Relaxed structures from a DFT study of Ru on Si's site at the perfect screw dislocation in Si (Fd-3m)

They can include metastable forms and reference structures, such as a clean host or a free molecule. Learned potentials proposed many of the starting structures, and made any amorphous part.

The defect in the dipole's cell (RuSi575, charge -1, net moment 1 μB), relaxed in r2SCAN:
576
Lattice="20.3435 -18.8596 1.9249 19.8426 18.8596 -1.9245 0 0 15.3992" pbc="T T T"
Si 28.891 9.808 -0.955
Si 13.276 8.985 -0.71
Si 26.658 9.062 -0.736
Si 13.277 6.625 -0.636
Si 15.501 9.778 -0.557
Si 24.41 13.008 -0.574
Si 17.764 5.877 -0.462
Si 24.444 5.917 -0.53
Si 19.972 9.039 -0.493
Si 22.195 9.842 -0.534
Si 15.496 12.135 -0.528
Si 22.187 12.201 -0.483
Si 19.983 6.682 -0.45
Si 17.717 12.935 -0.447
Si 17.794 3.522 -0.321
Si 17.696 15.291 -0.316
Si 19.908 16.103 -0.29
Si 13.573 -0.454 0.048
Si 15.738 0.364 -0.03
Si 39.053 0.383 0.01
Si 19.845 18.455 -0.043
Si 5.594 0.44 0.081
Si 24.652 -3.506 0.391
Si 13.505 -2.813 0.358
Si 28.796 0.535 0.382
Si 5.486 2.785 0.358
Si 34.529 3.478 0.396
Si 26.873 -2.698 0.526
Si 32.318 2.657 0.526
Si 11.319 -3.704 0.643
Si 7.718 3.509 0.606
Si 11.306 -6.024 0.719
Si 7.711 5.884 0.7
Si 29.147 -6.661 0.828
Si 30.014 6.667 0.851
Si 30.021 9.025 0.924
Si 9.055 -6.691 1.044
Si 9.926 6.655 1.045
Si 9.925 9.02 0.962
Si 31.359 -5.874 1.16
Si 31.352 -3.496 1.226
Si 27.75 3.689 1.25
Si 27.761 6.006 1.176
Si 12.159 9.771 1.178
Si 25.547 9.846 1.236
Si 12.206 2.679 1.348
Si 14.408 5.851 1.338
Si 25.545 12.211 1.3
Si 6.762 -2.666 1.38
Si 16.632 6.647 1.437
Si 23.327 6.702 1.405
Si 16.623 9.004 1.385
Si 23.319 9.06 1.373
Si 18.845 9.806 1.431
Si 14.378 12.915 1.389
Si 4.542 -3.488 1.502
Si 33.586 -2.793 1.526
Si 25.57 2.79 1.538
Si 14.426 3.491 1.489
Si 21.106 5.901 1.482
Si 18.834 12.162 1.474
Si 21.053 12.966 1.466
Si 10.288 -0.55 1.604
Si 18.918 2.735 1.638
Si 21.131 3.544 1.615
Si 21.025 15.321 1.607
Si 33.509 -0.448 1.843
Si 23.34 -0.382 1.926
Si 2.193 0.414 1.909
Si 12.408 0.354 1.883
Si 18.993 0.384 1.903
Si 25.505 0.431 1.856
Si 35.722 0.359 1.928
Si 16.785 -0.431 1.954
Si 6.673 -0.341 2.029
Si 19.153 -16.124 2.181
Si 21.365 -15.308 2.202
Si 21.282 -3.54 2.206
Si 16.833 -2.785 2.184
Si 23.493 -2.726 2.25
Si 21.346 -12.953 2.332
Si 19.09 -6.701 2.337
Si 21.308 -5.895 2.346
Si 14.621 -3.591 2.289
Si 35.66 2.704 2.269
Si 4.359 3.573 2.284
Si 16.883 -12.218 2.375
Si 23.565 -12.149 2.406
Si 16.877 -9.862 2.424
Si 23.566 -9.791 2.437
Si 19.097 -9.057 2.38
Si 14.632 -5.946 2.419
Si 14.662 -13.022 2.468
Si 25.792 -6.627 2.508
Si 10.156 -2.775 2.511
Si 12.413 -9.095 2.624
Si 25.786 -8.982 2.573
Si 12.417 -6.745 2.63
Si 28.044 -3.489 2.568
Si 31.159 3.487 2.564
Si 28.029 -5.858 2.693
Si 8.813 2.867 2.654
Si 31.152 5.85 2.703
Si 8.709 0.56 2.931
Si 28.784 0.583 2.862
Si 28.893 9.828 2.903
Si 7.935 -5.87 3.036
Si 11.059 5.85 3.038
Si 32.504 -6.737 3.085
Si 28.907 2.89 3.096
Si 26.66 9.079 3.145
Si 7.947 -3.5 3.155
Si 30.257 -2.76 3.183
Si 11.062 3.483 3.18
Si 13.283 6.638 3.224
Si 26.657 6.726 3.156
Si 13.276 9 3.154
Si 24.439 5.93 3.332
Si 15.503 9.782 3.296
Si 22.193 9.834 3.314
Si 15.493 12.138 3.328
Si 24.408 12.995 3.265
Si 34.71 -3.589 3.442
Si 17.758 5.869 3.387
Si 19.98 6.674 3.398
Si 19.97 9.032 3.355
Si 22.186 12.192 3.364
Si 17.713 12.94 3.408
Si 3.392 -2.72 3.485
Si 15.567 2.702 3.474
Si 17.785 3.512 3.527
Si 24.455 3.575 3.459
Si 17.689 15.297 3.543
Si 36.924 -2.786 3.552
Si 22.245 2.766 3.565
Si 19.901 16.106 3.567
Si 26.759 -0.335 3.742
Si 3.235 -0.38 3.826
Si 36.885 -0.433 3.799
Si 15.615 0.358 3.832
Si 22.289 0.416 3.835
Si 39.087 0.382 3.845
Si 19.823 18.455 3.845
Si 13.388 -0.459 3.932
Si 20.101 -0.403 3.861
Si 5.402 0.434 3.902
Si 32.512 0.359 3.872
Si 22.492 -16.096 4.101
Si 18.032 -15.345 4.142
Si 17.952 -3.57 4.124
Si 20.162 -2.756 4.101
Si 30.391 -0.548 4.12
Si 24.639 -3.488 4.236
Si 13.493 -2.804 4.208
Si 5.47 2.793 4.21
Si 18.008 -12.989 4.278
Si 24.687 -12.933 4.334
Si 20.227 -12.181 4.268
Si 20.221 -9.824 4.307
Si 22.443 -9.019 4.348
Si 15.756 -6.728 4.332
Si 22.439 -6.659 4.296
Si 17.973 -5.925 4.256
Si 34.523 3.486 4.256
Si 13.54 -12.242 4.438
Si 15.758 -9.085 4.365
Si 24.661 -5.851 4.389
Si 26.858 -2.668 4.351
Si 32.302 2.682 4.397
Si 26.909 -12.151 4.503
Si 13.539 -9.889 4.503
Si 26.91 -9.796 4.514
Si 11.261 -3.527 4.458
Si 7.656 3.683 4.493
Si 11.267 -5.902 4.555
Si 7.668 6.002 4.566
Si 29.146 -6.684 4.681
Si 30.02 6.654 4.694
Si 29.139 -9.042 4.757
Si 9.928 9.024 4.813
Si 30.02 9.016 4.768
Si 9.051 -6.669 4.904
Si 9.921 6.667 4.889
Si 31.398 -6.017 4.998
Si 27.797 5.905 5.035
Si 31.41 -3.697 5.053
Si 27.803 3.541 5.121
Si 12.157 9.778 5.056
Si 25.531 9.872 5.093
Si 6.772 -2.699 5.2
Si 12.216 2.65 5.226
Si 14.408 5.837 5.191
Si 16.625 9.001 5.236
Si 23.313 9.063 5.228
Si 25.53 12.225 5.157
Si 14.376 12.916 5.249
Si 4.55 -3.506 5.339
Si 14.435 3.473 5.346
Si 21.099 5.904 5.335
Si 16.632 6.642 5.289
Si 23.318 6.705 5.263
Si 18.849 9.804 5.28
Si 18.84 12.162 5.322
Si 21.062 12.969 5.313
Si 33.595 -2.812 5.373
Si 25.581 2.787 5.386
Si 8.691 0.531 5.453
Si 18.913 2.736 5.488
Si 21.125 3.549 5.469
Si 21.037 15.326 5.452
Si 33.657 -0.455 5.713
Si 6.571 -0.374 5.734
Si 18.983 0.384 5.742
Si 25.672 0.44 5.677
Si 16.79 -0.432 5.763
Si 23.455 -0.373 5.767
Si 2.189 0.411 5.814
Si 35.824 0.355 5.78
Si 12.305 0.324 5.877
Si 19.164 -16.127 6.03
Si 21.375 -15.317 6.05
Si 16.829 -2.784 6.027
Si 14.618 -3.594 6.135
Si 21.287 -3.532 6.058
Si 23.501 -2.718 6.105
Si 35.672 2.697 6.114
Si 4.354 3.57 6.141
Si 21.353 -12.961 6.181
Si 16.883 -12.214 6.228
Si 19.099 -9.052 6.233
Si 19.093 -6.696 6.19
Si 21.312 -5.889 6.198
Si 14.662 -13.017 6.327
Si 23.571 -12.157 6.257
Si 16.878 -9.857 6.277
Si 23.565 -9.801 6.287
Si 14.633 -5.949 6.261
Si 12.409 -9.09 6.447
Si 25.791 -9.018 6.417
Si 12.41 -6.733 6.433
Si 25.784 -6.657 6.351
Si 28.004 -3.506 6.387
Si 8.822 2.755 6.361
Si 31.133 3.48 6.438
Si 28.008 -5.872 6.534
Si 10.165 -2.884 6.505
Si 30.371 -0.589 6.611
Si 31.139 5.848 6.558
Si 28.892 9.812 6.749
Si 10.269 -0.578 6.781
Si 7.918 -5.864 6.896
Si 30.254 -2.895 6.893
Si 11.042 5.849 6.882
Si 32.498 -6.729 6.987
Si 7.917 -3.499 7.035
Si 28.914 2.778 7.043
Si 11.03 3.48 7.003
Si 26.656 6.726 6.968
Si 13.279 8.977 7.006
Si 26.657 9.074 6.973
Si 13.277 6.619 7.072
Si 15.502 9.777 7.145
Si 24.411 13.008 7.129
Si 17.764 5.877 7.24
Si 24.443 5.921 7.177
Si 19.973 9.039 7.208
Si 22.195 9.843 7.168
Si 15.498 12.134 7.178
Si 22.187 12.201 7.218
Si 34.7 -3.591 7.304
Si 3.413 -2.723 7.327
Si 15.583 2.708 7.334
Si 24.463 3.564 7.312
Si 19.983 6.682 7.253
Si 17.718 12.935 7.255
Si 36.91 -2.784 7.414
Si 22.249 2.764 7.41
Si 17.795 3.522 7.382
Si 17.696 15.29 7.387
Si 19.908 16.103 7.41
Si 32.383 0.295 7.591
Si 3.37 -0.379 7.684
Si 20.105 -0.401 7.7
Si 26.668 -0.379 7.709
Si 36.838 -0.437 7.71
Si 15.739 0.365 7.674
Si 22.321 0.413 7.664
Si 39.036 0.378 7.723
Si 19.843 18.455 7.662
Si 13.573 -0.453 7.75
Si 5.595 0.44 7.782
Si 28.787 0.548 7.876
Si 22.484 -16.095 7.966
Si 18.038 -15.344 7.989
Si 17.948 -3.563 7.973
Si 20.162 -2.753 7.952
Si 18.012 -12.99 8.126
Si 20.229 -12.183 8.114
Si 22.436 -6.667 8.145
Si 17.968 -5.921 8.106
Si 24.637 -3.509 8.081
Si 13.506 -2.812 8.06
Si 5.486 2.785 8.059
Si 34.518 3.458 8.096
Si 24.687 -12.934 8.194
Si 20.222 -9.828 8.156
Si 15.753 -9.083 8.217
Si 22.442 -9.024 8.196
Si 15.749 -6.726 8.184
Si 24.656 -5.868 8.235
Si 26.854 -2.711 8.218
Si 32.301 2.63 8.218
Si 13.527 -12.232 8.291
Si 11.321 -3.703 8.345
Si 7.718 3.51 8.307
Si 26.902 -12.132 8.402
Si 13.525 -9.868 8.351
Si 26.905 -9.783 8.392
Si 11.308 -6.022 8.42
Si 7.711 5.885 8.401
Si 29.137 -6.678 8.527
Si 29.141 -9.039 8.608
Si 30.021 6.662 8.553
Si 30.024 9.022 8.625
Si 9.056 -6.688 8.746
Si 9.925 6.658 8.745
Si 9.924 9.022 8.664
Si 31.353 -5.909 8.86
Si 31.342 -3.543 8.932
Si 27.77 3.67 8.943
Si 27.773 5.993 8.875
Si 12.155 9.781 8.887
Si 25.547 9.847 8.945
Si 12.205 2.679 9.049
Si 14.408 5.85 9.043
Si 25.545 12.212 9.004
Si 6.763 -2.666 9.08
Si 16.632 6.648 9.138
Si 23.327 6.704 9.111
Si 16.623 9.005 9.087
Si 23.319 9.062 9.076
Si 18.845 9.807 9.132
Si 14.374 12.923 9.089
Si 4.543 -3.489 9.203
Si 33.567 -2.798 9.223
Si 25.59 2.783 9.242
Si 14.426 3.49 9.191
Si 21.107 5.901 9.185
Si 18.835 12.162 9.175
Si 21.054 12.967 9.166
Si 10.287 -0.55 9.303
Si 18.921 2.735 9.341
Si 21.134 3.544 9.321
Si 21.026 15.321 9.306
Si 33.379 -0.47 9.596
Si 23.408 -0.375 9.647
Si 35.631 0.336 9.641
Si 2.192 0.414 9.609
Si 12.407 0.355 9.583
Si 18.997 0.384 9.611
Si 25.601 0.427 9.603
Si 16.788 -0.431 9.657
Si 6.676 -0.34 9.729
Si 19.146 -16.129 9.889
Si 21.359 -15.313 9.905
Si 21.29 -3.537 9.908
Si 16.835 -2.785 9.886
Si 21.341 -12.958 10.034
Si 19.091 -6.702 10.038
Si 21.311 -5.894 10.047
Si 14.622 -3.591 9.99
Si 23.505 -2.725 9.956
Si 35.632 2.682 9.979
Si 4.36 3.575 9.985
Si 16.878 -12.227 10.075
Si 23.56 -12.155 10.107
Si 16.874 -9.867 10.125
Si 23.56 -9.798 10.138
Si 19.096 -9.06 10.081
Si 14.633 -5.947 10.121
Si 14.655 -13.036 10.167
Si 25.78 -6.64 10.206
Si 28.036 -3.517 10.231
Si 10.155 -2.774 10.212
Si 12.415 -9.096 10.326
Si 25.778 -8.991 10.272
Si 12.418 -6.746 10.331
Si 31.17 3.462 10.273
Si 28.01 -5.874 10.385
Si 28.987 0.505 10.352
Si 8.814 2.868 10.354
Si 31.155 5.83 10.402
Si 8.711 0.562 10.631
Si 28.895 9.822 10.604
Si 7.935 -5.869 10.738
Si 11.058 5.853 10.739
Si 32.496 -6.723 10.8
Si 30.208 -2.636 10.768
Si 28.933 2.82 10.767
Si 26.665 9.064 10.847
Si 7.947 -3.5 10.856
Si 11.062 3.486 10.88
Si 13.282 6.643 10.926
Si 26.67 6.704 10.86
Si 13.273 9.008 10.857
Si 24.445 5.924 11.031
Si 15.501 9.787 10.995
Si 22.192 9.836 11.015
Si 15.491 12.143 11.025
Si 24.408 12.998 10.967
Si 34.702 -3.581 11.144
Si 17.758 5.869 11.087
Si 19.979 6.676 11.098
Si 19.97 9.032 11.055
Si 22.186 12.194 11.064
Si 17.712 12.943 11.106
Si 3.392 -2.719 11.184
Si 15.567 2.7 11.174
Si 17.784 3.512 11.226
Si 24.469 3.569 11.16
Si 17.688 15.299 11.239
Si 36.917 -2.784 11.251
Si 22.257 2.762 11.266
Si 19.9 16.107 11.265
Si 3.239 -0.379 11.523
Si 26.932 -0.363 11.488
Si 36.856 -0.431 11.493
Si 15.61 0.356 11.53
Si 22.315 0.411 11.539
Si 39.067 0.381 11.539
Si 19.826 18.457 11.532
Si 13.384 -0.46 11.631
Si 20.119 -0.404 11.56
Si 32.189 0.19 11.641
Si 5.405 0.436 11.6
Si 22.492 -16.095 11.802
Si 18.01 -15.36 11.846
Si 17.957 -3.571 11.825
Si 20.169 -2.757 11.804
Si 24.653 -3.495 11.936
Si 13.492 -2.805 11.908
Si 5.473 2.795 11.909
Si 17.997 -13.002 11.981
Si 24.688 -12.93 12.034
Si 20.218 -12.189 11.969
Si 20.217 -9.83 12.008
Si 22.439 -9.023 12.048
Si 15.756 -6.731 12.033
Si 22.439 -6.664 11.997
Si 17.974 -5.927 11.956
Si 26.883 -2.698 12.045
Ru 30.075 -0.642 11.974
Si 34.467 3.435 11.96
Si 13.538 -12.253 12.139
Si 15.756 -9.089 12.066
Si 24.66 -5.856 12.09
Si 32.24 2.58 12.118
Si 26.911 -12.145 12.203
Si 13.539 -9.898 12.204
Si 26.914 -9.788 12.214
Si 11.26 -3.529 12.158
Si 7.658 3.688 12.193
Si 11.266 -5.904 12.256
Si 7.671 6.008 12.265
Si 29.146 -6.663 12.376
Si 30.023 6.637 12.393
Si 29.142 -9.025 12.456
Si 9.929 9.038 12.511
Si 30.02 9.003 12.467
Si 9.051 -6.673 12.603
Si 9.923 6.677 12.589
Si 31.377 -5.913 12.675
Si 31.383 -3.553 12.692
Si 27.812 5.851 12.729
Si 12.15 9.815 12.744
Si 27.832 3.467 12.827
Si 25.533 9.868 12.788
Si 6.772 -2.697 12.9
Si 12.215 2.65 12.925
Si 14.408 5.837 12.888
Si 16.624 9.003 12.934
Si 23.314 9.062 12.925
Si 25.531 12.222 12.855
Si 14.374 12.926 12.944
Si 4.55 -3.504 13.039
Si 14.434 3.473 13.044
Si 21.1 5.904 13.032
Si 16.631 6.643 12.987
Si 23.319 6.704 12.958
Si 18.848 9.806 12.979
Si 18.839 12.164 13.019
Si 21.061 12.97 13.013
Si 33.592 -2.782 13.072
Si 25.594 2.767 13.083
Si 8.691 0.532 13.153
Si 18.913 2.735 13.184
Si 21.125 3.548 13.164
Si 21.036 15.328 13.151
Si 6.572 -0.373 13.433
Si 33.617 -0.425 13.39
Si 18.979 0.382 13.43
Si 25.732 0.423 13.367
Si 16.786 -0.435 13.457
Si 23.494 -0.379 13.464
Si 2.191 0.413 13.507
Si 35.796 0.36 13.47
Si 12.303 0.324 13.576
Si 19.159 -16.129 13.728
Si 21.371 -15.317 13.748
Si 16.828 -2.786 13.725
Si 14.617 -3.597 13.834
Si 21.297 -3.534 13.761
Si 23.516 -2.723 13.806
Si 35.666 2.699 13.809
Si 4.356 3.573 13.84
Si 21.352 -12.961 13.88
Si 16.864 -12.234 13.929
Si 19.092 -9.06 13.933
Si 19.091 -6.701 13.891
Si 21.312 -5.892 13.898
Si 14.639 -13.054 14.028
Si 23.571 -12.155 13.956
Si 16.87 -9.872 13.977
Si 23.567 -9.799 13.986
Si 14.631 -5.952 13.96
Si 12.406 -9.096 14.146
Si 25.794 -9.011 14.117
Si 12.408 -6.738 14.132
Si 25.792 -6.649 14.053
Si 28.025 -3.489 14.09
Si 8.822 2.756 14.059
Si 31.116 3.463 14.144
Si 28.017 -5.855 14.238
Si 10.164 -2.884 14.204
Si 31.131 5.833 14.265
Si 30.383 -0.458 14.43
Si 10.268 -0.578 14.481
Si 7.918 -5.865 14.595
Si 30.257 -2.785 14.577
Si 11.042 5.851 14.579
Si 32.484 -6.679 14.661
Si 7.916 -3.499 14.734
Si 11.031 3.482 14.701
Si 26.66 6.71 14.653
Si 28.915 2.738 14.799
Si 34.698 -3.581 14.991
Si 3.412 -2.721 15.026
Si 15.583 2.706 15.031
Si 24.461 3.56 14.999
Si 36.911 -2.781 15.109
Si 22.246 2.761 15.104
Si 32.424 0.332 15.33
Si 22.303 0.407 15.334
Si 3.368 -0.377 15.38
Si 20.092 -0.405 15.385
Si 26.686 -0.37 15.431
Si 36.861 -0.431 15.379
Si 20.159 -2.756 15.647
Si 22.487 -16.093 15.662
Si 18.032 -15.343 15.685
Si 17.946 -3.566 15.671
Si 18.01 -12.989 15.824
Si 20.228 -12.182 15.812
Si 22.439 -6.665 15.845
Si 17.965 -5.924 15.804
Si 24.69 -12.93 15.893
Si 20.223 -9.827 15.854
Si 15.749 -9.088 15.915
Si 22.443 -9.021 15.895
Si 15.746 -6.73 15.883
Si 24.661 -5.863 15.936
Si 13.518 -12.242 15.991
Si 13.522 -9.876 16.05
Si 26.905 -12.127 16.101
Si 26.911 -9.775 16.091
Si 29.146 -9.026 16.31
